Computed values

Crystal; Symmetry; Case; Theory; Remark; Result
C6H6O7; P212121; at 0.5 GPa; GW (G0W0 from r2SCAN); -; theoretical minimum direct band gap 8.050 eV
VFe; Imma; -; r²SCAN; doubtful; "Poisson's ratio (Hill) 0.256; longitudinal sound velocity v_l (polycrystalline) 6.197 km/s; shear sound speed (polycrystalline) 3.547 km/s; elastic Debye temperature θ_D 507.0 K"